crystal, space group, theory, E_f [eV/atom]
AlHF₂, Ima2, r²SCAN, -2.56